Simulation summary

Formula, Space group, Functional, Energy relative to the P42/nmc phase [meV/atom]
ZrS2, P2_1/c, GFN1-xTB (tight binding), -50.35